DFT results

[PBEsol ΔSCF on r²SCAN+rVV10 geometries] La2O3(0001) (hexagonal, hydroxylated, 10.0 OH/nm²), O atom (bonded to C, and to La of the surface; accepting an H bond from O) of intact adsorbed HCOOH, θ = 0.83 nm⁻² (remark: its lab check passed, but had no case like this; one of several forms of this termination; the surface is metastable, as it has a lower form; at best metastable, as a reacted form is lower; a bond of the surface opens; a little less sure, as it converged slowly): EB(O 1s) (adsorbate-free surface E_vac = 0, calibrated to one experimental line) = 534.54 eV